Simulation summary

crystal; system; method; r_Mo–I (breaking bond) [Å]; Mayer bond order (MBO) of the Mo–I bond being broken; r_Zn–C (breaking bond) [Å]; Mayer bond order (MBO) of the Zn–C bond being broken; bond-forming Mo···C distance [Å]; Mayer bond index for the forming Mo-C bond
transition state of the gas-phase ligand metathesis of MoI4 with Zn(C2H5)2 yielding Mo(C2H5)I3 and Zn(C2H5)I; along the triplet reaction coordinate; ωB97X-D3(BJ); 2.60; 1.10; 2.13; 0.56; 2.46; 0.47